First-principles data

- hydroxylated α-cristobalite SiO2(101) with 4.9 single silanols per nm², etch step (*O)Si(OH)3 + H2O(g) + H2O(g) → *OH + H2O(g) + Si(OH)4(g) (H2O breaking the last Si-O back bond, with a second H2O as the proton's relay; once the site has reacted with 2 H2O), 1.63 nm^2 surface supercell: r²SCAN+rVV10 (remark: the saddle covers only a later part of the step) Bader charge of the reacting Si atom at the transition state 3.33 e
- 4H-SiC(0001), with one H on each top Si atom, etch step (*C)3SiH + NF2(g) → (*C)3Si• + NHF2(g) (NF2• taking H), 0.98 nm² cell: r²SCAN+rVV10 (remark: on the hexagonally stacked one of this polytype's two terraces; charges from the smooth valence density) Bader charge of the reacting Si atom at the transition state 2.22 e, Bader charge of the reacting H atom at the transition state 0.07 e, Bader charge of the reacting N atom at the transition state 0.40 e